First-principles data

* amorphous In-Ga oxide (In:Ga = 1:5), O atom (bonded to 1 In and 2 Ga; 3.20 Å from the defect) at interstitial H (charge -1; as H on metal; nearest metals Ga at 1.6 Å, Ga at 2.3 Å, Ga at 2.4 Å, Ga at 2.8 Å and Ga at 3.0 Å): LAK on r²SCAN geometries (remark: such values missed their lab check; a learned potential made the glass; usually not the lowest form at this charge) nuclear quadrupole coupling constant C_Q of ¹⁷O 5.26 MHz